First-principles data

Formula	System	Method	Remark	Result
the gas-phase reaction SiH2Cl2 + H2O → SiHCl2(OH) + H2	-	PBE0-D3(BJ)	-	ΔrH(298 K) -92.0 kJ mol⁻¹; ΔS_rxn at 298 K and 1 bar -24 J/(mol K)
gas-phase reaction Co(tmeda)Cl2 → CoCl2 + tmeda	tmeda: tetramethylethylenediamine	r2SCAN-D4//PBE0-D3(BJ)	not checked against measurements	heat of reaction, ΔH, at 298 K 209.6 kJ mol⁻¹
the gas-phase reaction SiI3OCH3 → SiIOCH3 + I2	-	rev-vdW-DF2//PBE0-D3(BJ)	not checked against measurements	heat of reaction, ΔH, at 298 K 243.4 kJ mol⁻¹
gas-phase reaction AsH3 + H2O → AsH2(OH) + H2	-	PBE0-D3(BJ)	not checked against measurements	ΔrH(298 K) 52.1 kJ mol⁻¹; ΔS_rxn at 298 K and 1 bar -18 J/(mol K)
the gas-phase reaction RuCl4 → RuCl3 + Cl	-	CCSD(T)//PBE0-D3(BJ)	not checked against measurements; a ground state's spin is unsure; the program warned about an electronic state	heat of reaction, ΔH, at 298 K 246.8 kJ mol⁻¹
gas-phase reaction TaF5 + H2O2 → Ta(OOH)F4 + HF	-	PW6B95-D3(BJ)//ωB97X-D3(BJ)	the same calculation in ωB97M-V missed its lab check on transition metals' reaction enthalpies	reaction enthalpy ΔHr (298 K) 14.6 kJ mol⁻¹
gas-phase reaction Al(iPr-amd)(CH3)2 → Al(CH3CH(CH3)NC(CH3)NCHCH3)(CH3)2 + CH3	iPr-amd: N,N'-diisopropylacetamidinate	rev-vdW-DF2//PBE0-D3(BJ)	not checked against measurements	heat of reaction, ΔH, at 298 K 301.0 kJ mol⁻¹
the gas-phase reaction MoOBr3 → MoBr3 + O	-	r2SCAN+rVV10//PBE0-D3(BJ)	not checked against measurements	heat of reaction, ΔH, at 298 K 622.5 kJ mol⁻¹
gas-phase reaction Al(iBu)Cl2 → AlHCl2 + Me2C=CH2	-	ωB97M-V//PBE0-D3(BJ)	not checked against measurements	ΔrH(298 K) 114.5 kJ mol⁻¹; Gibbs free energy change of the reaction at 298 K and 1 bar 68 kJ mol⁻¹; Gibbs free energy change of the reaction at 500 K and 1 bar 34 kJ mol⁻¹; Gibbs free energy change of the reaction at 700 K and 1 bar 0.0 kJ mol⁻¹
gas-phase reaction HfCl4 + cyclo[NHSiH2NHSiH2] → Hf(NHSiH2NHSiH2Cl)Cl3	second reactant: a molecular model of a silazane ring of two Si; surface modeled: silicon nitride	r2SCAN-D4//ωB97X-D3(BJ)	not checked against measurements; the new group bends back onto the metal, which a surface may not allow; a structure keeps a stray imaginary mode	reaction enthalpy ΔHr (298 K) -98.5 kJ mol⁻¹
gas-phase reaction Cu(hfac)2 → Cu(hfac) + hfac	hfac: hexafluoroacetylacetonate	r2SCAN+rVV10//PBE0-D3(BJ)	not checked against measurements	heat of reaction, ΔH, at 298 K 351.7 kJ mol⁻¹
gas-phase reaction In(OtBu) → In(OH) + Me2C=CH2	-	ωB97M-V//PBE0-D3(BJ)	not checked against measurements	ΔrH(298 K) 58.2 kJ mol⁻¹; Gibbs free energy change of the reaction at 298 K and 1 bar 9 kJ mol⁻¹; Gibbs free energy change of the reaction at 500 K and 1 bar -26 kJ mol⁻¹; Gibbs free energy change of the reaction at 700 K and 1 bar -61 kJ mol⁻¹
gas-phase reaction Pd(acac)2 + HF → PdF(acac) + Hacac	acac: acetylacetonato	PBE0-D3(BJ)	not checked against measurements	ΔrH(298 K) 151.2 kJ mol⁻¹; ΔS_rxn at 298 K and 1 bar 76 J/(mol K)
gas-phase reaction AlH2(SiH3) → AlH + SiH4	-	CCSD(T)//PBE0-D3(BJ)	not checked against measurements	ΔrH(298 K) 107.3 kJ mol⁻¹
WF6 + SiH2Cl2 → WClF5 + SiH2ClF (gas-phase ligand exchange)	-	PBE0-D3(BJ)//ωB97X-D3(BJ)	not checked against measurements	reaction enthalpy ΔHr (298 K) -4.7 kJ mol⁻¹
the gas-phase reaction MoO2Br2 + SiH(NH2)3 → MoH(O)(OSi(NH2)3)Br2	second reactant: a molecular model of a hydride on nitride; surface modeled: silicon nitride	ωB97M-V//ωB97X-D3(BJ)	not checked against measurements; the new group bends back onto the metal, which a surface may not allow	reaction enthalpy ΔHr (298 K) -118.3 kJ mol⁻¹; Gibbs free energy of the products relative to the reactants at 100 °C and 1 bar -48.1 kJ mol⁻¹; Gibbs free energy of the products relative to the reactants at 200 °C and 1 bar -28.6 kJ mol⁻¹; Gibbs free energy of the products relative to the reactants at 300 °C and 1 bar -9.2 kJ mol⁻¹; Gibbs free energy of the products relative to the reactants at 400 °C and 1 bar 10.1 kJ mol⁻¹